Computed values

FeSi-type RuSi [P213], interstitial Li; DD-RSH-CAM (remark: this charge state isn't settled); distance from the Li atom to its nearest neighbour, Si (charge -1): 2.04 Å